Calculated properties

Crystal	Symmetry	Case	Method	Remark	Result
Pt4S2Se3Te3	Pm	-	vdW-DF3-opt2	-	density of states within about 0.4 eV of the Fermi level 0.305 states/eV per atom
Al5P4Sb	Cm	neutral phosphorus vacancy (site 3 of 4), supercell of 50 atoms	mBEEF	-	net spin moment of the cell 0.997 μB; largest spin moment on one atom 0.082 μB
In2Ga6As3PSb4	Fmm2	-	HSE06	-	volume 27 Å³ per atom
Sn3Y4La2O2 (101) surface	I4/mmm	slab thickness = 9.1 Å	PBEsol	-	theoretical band gap 0.0 eV
InPdSr (10-10) surface	P-62m	slab thickness = 13.0 Å	PBEsol	doubtful	density of states within about 0.2 eV of the Fermi level 0.590 states/eV per atom
Zn2ZrSc	-	slab cut parallel to the (010) plane, film thickness ~14 Å, {110}-oriented with respect to the parent cubic axes, Lu in place of the outermost Sc	PBEsol	-	mean distance to the nearest neighbour 2.809 Å; height between the outermost atoms 12.06 Å; distance from a replaced site to the nearest atom of the rest of the film 2.961 Å
HfTaSnSe6	Cm	-	rVV10	-	lattice constant a 13.97 Å; lattice constant b 3.744 Å; lattice constant c 9.074 Å
InAg2Au	P-3m1	neutral indium-on-gold antisite defect, 36-site supercell, all Δμ = 0 relative to the elemental phases	PET-OMAD-S (machine-learned potential)	-	formation energy -0.5 eV